DFT results

Within PET-OMat-S (machine-learned potential), orthorhombic CdTe₃Zn₂ [C222₁, no. 20] is found to have a wavenumber of the lowest-lying optical phonon at the Brillouin zone centre (negative if imaginary) of 38.64 cm^-1, a direction-averaged lattice contribution to the thermal conductivity at room temperature of 5.211 W/mK and an average lattice thermal conductivity of the isotopically pure crystal at room temperature of 5.314 W/mK.